First-principles data

We ran PBE barriers and bonds in kinetic Monte Carlo on Cu on the Pd(100) seed (0.001 ML/s deposition at 345 K) and found that its base-10 logarithm of the areal density of islands in cm⁻² is 12.44 and its uncovered seed fraction at 1 ML is 0.644 %. We ran PBE barriers and bonds in kinetic Monte Carlo on silver deposited at 12 monolayers per second on the (100) surface of palladium held at 400 K and +2% strain and found that its base-10 logarithm of the areal density of islands in cm⁻² is 12.57 and its uncovered seed fraction at 1 ML is 3.65 %. When rhodium homoepitaxy on the (100) surface at a growth temperature of 700 K and a growth rate of 10 ML/s is calculated with PBE barriers and bonds in kinetic Monte Carlo, the base-10 logarithm of the areal density of islands in cm⁻² is 12.68 and the uncovered seed fraction at 1 ML is 9.47 %. We ran PBE barriers and bonds in kinetic Monte Carlo on Au on the Pd(100) seed (0.1 ML/s deposition at 365 K) and found that its base-10 logarithm of the areal density of islands in cm⁻² is 12.36 and its uncovered seed fraction at 1 ML is 2.47 %. We ran PBE barriers and bonds in kinetic Monte Carlo on Cu-on-Cu(100) growth (strain +2%, substrate temperature 410 K, deposition rate 0.02 ML/s) and found that its base-10 logarithm of the areal density of islands in cm⁻² is 12.02 and its uncovered seed fraction at 1 ML is 3.79 %. We ran PBE barriers and bonds in kinetic Monte Carlo on Pd-on-Pd(100) growth (strain −2%, substrate temperature 505 K, deposition rate 0.5 ML/s) and found that its base-10 logarithm of the areal density of islands in cm⁻² is 12.19 and its uncovered seed fraction at 1 ML is 5.10 %. We ran PBE barriers and bonds in kinetic Monte Carlo on Al on Al(100) at +2% strain, at 146 K and 0.5 ML/s and found that its base-10 logarithm of the areal density of islands in cm⁻² is 12.73 and its uncovered seed fraction at 1 ML is 2.60 %. We ran PBE barriers and bonds in kinetic Monte Carlo on silver homoepitaxy on the (100) surface at a growth temperature of 412 K and a growth rate of 100 ML/s and found that its base-10 logarithm of the areal density of islands in cm⁻² is 12.62 and its uncovered seed fraction at 1 ML is 6.73 %. When Pd on Rh(100), at 400 K and 0.02 ML/s is calculated with PBE barriers and bonds in kinetic Monte Carlo, the base-10 logarithm of the areal density of islands in cm⁻² is 12.44 and the uncovered seed fraction at 1 ML is 16.8 %.